DFT results

| Crystal | Symmetry | Functional | in-plane effective electron mass m*e,∥ [m0] | Electron density-of-states effective mass [m0] | Conduction-band effective DOS at 300 K [per cm³] | Separation between the lowest conduction band and the next one of the same spin [eV] | Hole eff. mass [m0] | in-plane hole mass [m0] |
|---|---|---|---|---|---|---|---|---|
| molybdenum oxytrifluoride | Cm | r2SCAN+U+rVV10 | 4.8 | 11 | 9.2e+20 | 0.22 | 8.7 | 6.0 |